Ga on Al's site next to a vacancy of Al in wurtzite AlN [P63mc] (charge 0, spin 3/2, about Cs symmetry, nucleus: Al with 4 N at 1.87 to 1.89 Å, 1.88 Å from the atom with the most spin, mean of 2 alike) was studied in DD-PBE0 on HSE06 geometries, where its ²⁷Al CQ equals 3.00 MHz and its Voronoi spin population of the atom equals 0.003 electrons. Within DD-PBE0 on HSE06 geometries, a substitutional Cr impurity at the Al site in α-Al2O3 [R-3c, no. 167] (charge -2, spin 5/2, about C3 symmetry, nucleus: Al with 6 O at 1.78 to 2.02 Å, 3.01 Å from the atom with the most spin, mean of 3 alike) is found to have a ²⁷Al CQ of -6.19 MHz and a Voronoi spin population of the atom of 0.008 electrons. Al on Si's site next to interstitial H in HfSiO4 [I41/amd] (charge +1, spin 1/2, about C1 symmetry, nucleus: Al with 4 O at 1.68 to 1.81 Å, part of the defect, 1.81 Å from the atom with the most spin) was studied in r2SCAN on HSE06 geometries, where its ²⁷Al CQ equals -18.1 MHz and its Voronoi spin population of the atom equals -0.005 electrons. The B-Al pair (B(N)–Al(B)) in hexagonal BN (at the measured lattice, charge +3, spin 1/2, about Cs symmetry, nucleus: Al with 3 N at 1.98 to 1.99 Å and 1 B at 2.13 Å, part of the defect, 2.13 Å from the atom with the most spin) was studied in DD-PBE0 on HSE06 geometries, where its ²⁷Al CQ equals 10.8 MHz and its Voronoi spin population of the atom equals 0.111 electrons. Within PBEsol on HSE06 geometries, the F-Al pair (F(O)–Al(Ti)) in anatase (TiO2) (charge +1, spin 1/2, about C1 symmetry, nucleus: Al with 5 O at 1.84 to 1.94 Å and 1 F at 1.90 Å, part of the defect, 1.94 Å from the atom with the most spin) (remark: a lower, rearranged state exists; the sign means little, as η is near 1) is found to have a ²⁷Al CQ of -3.00 MHz. Al on Hf's site next to Ga on Hf's site in HfZrO4 [Pc] (polar orthorhombic phase, Hf and Zr in alternate (001) planes, charge -1, spin 1/2, about C1 symmetry, nucleus: Al with 6 O at 1.85 to 2.04 Å, part of the defect, 1.85 Å from the atom with the most spin) was studied in hybrid DFT (HSE06) (remark: this charge is never the stable one), where its ²⁷Al CQ equals -6.14 MHz, its ηQ equals 0.50, its Voronoi spin population of the atom equals -0.009 electrons, its spin-up minus spin-down s occupation in the atom's PAW sphere equals -0.004 electrons, its Np↑ − Np↓ in the atom's PAW sphere equals -0.005 electrons and its integrated d spin density inside the atomic PAW sphere equals -0.001 electrons.